Computed values

crystal; system; theory; remark; result
thermal ALD of IrSi on Si-terminated IrSi(011) (axes b < a < c) from Ir(CH2CHCH2)3, then SiH2Cl2; doses: 10 Pa for 2 s then 100 Pa for 10 s, with 5 s purges; a mean-field microkinetic model on optB88-vdW//rev-vdW-DF2 (worse than guessing on published processes); "this model missed its lab check; growth from the precursor alone may be false; the model has no sink for the precursor's carbon, so any that stays limits growth; no growth of IrSi, with solid C favoured; that may be false, as this functional puts deposition too far uphill"; "net Ir GPC at 100 °C 0.00 atoms/nm²; net Si GPC at 100 °C 0.00 atoms/nm²"
thermal ALD of Ir on Ir(111) from IrCp(CO)2, then chd; doses: 10 Pa for 2 s then 100 Pa for 10 s, with 5 s purges, chd: 1,3-cyclohexadiene; a mean-field microkinetic model on r2SCAN+rVV10//rev-vdW-DF2 (worse than guessing on published processes); "this model missed its lab check; the precursor already loosens a ligand as it lands; the model has no sink for the precursor's carbon, so any that stays limits growth; no growth of Ir; that may be false, as this functional puts deposition too far uphill"; net Ir GPC at 100 °C 0.00 atoms/nm²